Computed values

A Ga atom (neighbours O at 1.81, 1.82, 1.89 and 1.90 Å; nearest metal In at 2.85 Å; 6.15 Å from the defect) at an O vacancy holding one H (charge 0; as H on metal; the missing O was bonded to 3 Ga; nearest metals Ga at 1.8 Å, Ga at 2.1 Å, Ga at 2.3 Å, Zn at 2.8 Å and Ga at 3.1 Å) in amorphous InGaZnO_x (In/Ga/Zn molar ratio 1/4/1) was studied in r2SCAN (remark: not checked against measurements; a learned potential made the glass; this method's Ga and In couplings were 30 to 70% too small in two measured radicals; the isotropic part lacks core polarization; this form is never the stable one in HSE06), where its Ga-69 isotropic HFCC equals 164 MHz, its smallest-magnitude principal value of the ⁶⁹Ga hyperfine tensor equals 160 MHz, its ⁶⁹Ga HFC tensor principal value of intermediate magnitude equals 160 MHz and its largest-magnitude principal value of the ⁶⁹Ga hyperfine tensor equals 172 MHz.
Within HSE06 on r2SCAN geometries, a Ga atom (neighbours O at 1.80, 1.85 and 1.86 Å; nearest metal Zn at 2.81 Å; 1.59 Å from the defect) with the most spin in its sphere at an O vacancy with one H 2.0 Å away (charge 0; as H on metal; the missing O was bonded to 2 Ga and 1 Zn; the metals nearest to the vacant site are Ga at 1.6 Å, Zn at 2.1 Å, Ga at 2.3 Å, Ga at 3.1 Å and Zn at 3.1 Å) in amorphous InGaZnO_x (In/Ga/Zn molar ratio 1/2/1) (remark: not checked against measurements; a learned potential made the glass; this method's Ga and In couplings were 30 to 70% too small in two measured radicals; the isotropic part lacks core polarization; this form is never the stable one in HSE06) is found to have a Ga-69 isotropic HFCC of 1492 MHz, a smallest-magnitude principal value of the ⁶⁹Ga hyperfine tensor of 1415 MHz, a ⁶⁹Ga HFC tensor principal value of intermediate magnitude of 1419 MHz and a largest-magnitude principal value of the ⁶⁹Ga hyperfine tensor of 1640 MHz.
A Ga atom (neighbours O at 1.85, 1.89, 1.92, 1.93 and 2.14 Å; nearest metal Ga at 2.90 Å; 6.91 Å from the defect) at an O vacancy holding one H (charge 0; as H on metal; the missing O was bonded to 2 Ga and 1 Zn; nearest metals Ga at 1.6 Å, Zn at 2.1 Å, Ga at 2.8 Å, Ga at 3.1 Å and Ga at 3.2 Å) in amorphous Ga-Zn oxide (Ga:Zn = 5:1) was studied in LAK on r2SCAN geometries (remark: not checked against measurements; a learned potential made the glass; the isotropic part lacks core polarization; this form is never the stable one in HSE06), where its Ga-69 isotropic HFCC equals 99.0 MHz, its smallest-magnitude principal value of the ⁶⁹Ga hyperfine tensor equals 96.0 MHz, its ⁶⁹Ga HFC tensor principal value of intermediate magnitude equals 96.0 MHz and its largest-magnitude principal value of the ⁶⁹Ga hyperfine tensor equals 105 MHz.
A Ga atom (neighbours O at 1.82, 1.85 and 1.89 Å; H at 1.60 Å; nearest metal Zn at 3.01 Å; 1.6 Å from the defect) at an O vacancy holding one H (charge 0; as H on metal; the missing O was bonded to 3 Ga; nearest metals Ga at 1.7 Å, Ga at 1.9 Å, Ga at 2.3 Å, Zn at 3.4 Å and Zn at 3.7 Å) in amorphous Ga-Zn oxide (Ga:Zn = 1:2) was studied in LAK on r2SCAN geometries (remark: not checked against measurements; a learned potential made the glass; it may ionize in a larger cell; the isotropic part lacks core polarization; this form is never the stable one in HSE06), where its Ga-69 isotropic HFCC equals 58.2 MHz, its smallest-magnitude principal value of the ⁶⁹Ga hyperfine tensor equals 44.3 MHz, its ⁶⁹Ga HFC tensor principal value of intermediate magnitude equals 48.6 MHz and its largest-magnitude principal value of the ⁶⁹Ga hyperfine tensor equals 81.8 MHz.
A Ga atom (neighbours O at 1.86, 1.87 and 1.89 Å; nearest metal Zn at 2.90 Å; 1.8 Å from the defect) with the most spin in its sphere at an O vacancy holding one H (charge 0; as H on metal; the missing O was bonded to 1 Ga and 2 Zn; nearest metals Zn at 1.7 Å, Ga at 1.8 Å, Zn at 2.1 Å, Zn at 3.1 Å and Zn at 3.2 Å) in amorphous InGaZnO_x (In/Ga/Zn molar ratio 1/1/4) was studied in HSE06 on r2SCAN geometries (remark: not checked against measurements; a learned potential made the glass; it may ionize in a larger cell; this method's Ga and In couplings were 30 to 70% too small in two measured radicals; the isotropic part lacks core polarization; this form is never the stable one in HSE06), where its Ga-69 isotropic HFCC equals 2829 MHz, its smallest-magnitude principal value of the ⁶⁹Ga hyperfine tensor equals 2752 MHz, its ⁶⁹Ga HFC tensor principal value of intermediate magnitude equals 2755 MHz and its largest-magnitude principal value of the ⁶⁹Ga hyperfine tensor equals 2979 MHz.
A Ga atom (neighbours O at 1.87, 1.94, 1.99, 2.02 and 2.07 Å; nearest metal Ga at 2.86 Å; 1.95 Å from the defect) at an O vacancy with one H 2.5 Å away (charge 0; as H on metal; the missing O was bonded to 1 In and 3 Ga; the metals nearest to the vacant site are Ga at 1.8 Å, Ga at 2.0 Å, Ga at 2.3 Å, In at 2.6 Å and Ga at 3.2 Å) in amorphous In-Ga mixed oxide with a molar In-to-Ga ratio of 1:2 was studied in HSE06 on r2SCAN geometries (remark: not checked against measurements; a learned potential made the glass; this method's Ga and In couplings were 30 to 70% too small in two measured radicals; the isotropic part lacks core polarization; this form is never the stable one in HSE06), where its Ga-69 isotropic HFCC equals 207 MHz, its smallest-magnitude principal value of the ⁶⁹Ga hyperfine tensor equals 192 MHz, its ⁶⁹Ga HFC tensor principal value of intermediate magnitude equals 192 MHz and its largest-magnitude principal value of the ⁶⁹Ga hyperfine tensor equals 237 MHz.
Within HSE06 on r2SCAN geometries, a Ga atom (neighbours O at 1.81, 1.87, 1.88 and 1.89 Å; nearest metal Ga at 2.95 Å; 4.23 Å from the defect) at an O vacancy holding one H (charge 0; as H on metal; the missing O was bonded to 3 Ga; nearest metals Ga at 1.8 Å, Ga at 2.1 Å, Ga at 2.1 Å, In at 3.2 Å and Ga at 3.4 Å) in amorphous In-Ga oxide (In:Ga = 1:5) (remark: not checked against measurements; a learned potential made the glass; it may ionize in a larger cell; this method's Ga and In couplings were 30 to 70% too small in two measured radicals; the isotropic part lacks core polarization; this form is never the stable one in HSE06) is found to have a Ga-69 isotropic HFCC of 87.0 MHz, a smallest-magnitude principal value of the ⁶⁹Ga hyperfine tensor of 85.0 MHz, a ⁶⁹Ga HFC tensor principal value of intermediate magnitude of 85.0 MHz and a largest-magnitude principal value of the ⁶⁹Ga hyperfine tensor of 92.0 MHz.
A Ga atom (neighbours O at 1.92, 1.92, 1.94 and 2.04 Å; H at 1.67 Å; nearest metal Ga at 2.72 Å; 1.67 Å from the defect) at an O vacancy holding one H (charge 0; as H on metal; the missing O was bonded to 2 Ga and 2 Zn; nearest metals Ga at 1.8 Å, Ga at 2.0 Å, Zn at 2.1 Å, Zn at 2.7 Å and Zn at 2.8 Å) in amorphous Ga-Zn mixed oxide with a molar Ga-to-Zn ratio of 2:1 was studied in LAK on r2SCAN geometries (remark: not checked against measurements; a learned potential made the glass; the isotropic part lacks core polarization; this form is never the stable one in HSE06), where its Ga-69 isotropic HFCC equals -112 MHz, its smallest-magnitude principal value of the ⁶⁹Ga hyperfine tensor equals -92.0 MHz, its ⁶⁹Ga HFC tensor principal value of intermediate magnitude equals -120 MHz and its largest-magnitude principal value of the ⁶⁹Ga hyperfine tensor equals -123 MHz.
Within r2SCAN, a Ga atom (neighbours O at 1.83, 1.86, 1.87 and 1.90 Å; nearest metal In at 3.12 Å; 5.82 Å from the defect) at an O vacancy holding one H (charge 0; as H on metal; the missing O was bonded to 1 In and 2 Ga; nearest metals Ga at 1.8 Å, In at 2.1 Å, Ga at 2.8 Å, In at 3.5 Å and Ga at 3.7 Å) in amorphous In-Ga mixed oxide with a molar In-to-Ga ratio of 1:1 (remark: not checked against measurements; a learned potential made the glass; it may ionize in a larger cell; this method's Ga and In couplings were 30 to 70% too small in two measured radicals; the isotropic part lacks core polarization; this form is never the stable one in HSE06) is found to have a Ga-69 isotropic HFCC of 115 MHz, a smallest-magnitude principal value of the ⁶⁹Ga hyperfine tensor of 113 MHz, a ⁶⁹Ga HFC tensor principal value of intermediate magnitude of 113 MHz and a largest-magnitude principal value of the ⁶⁹Ga hyperfine tensor of 120 MHz.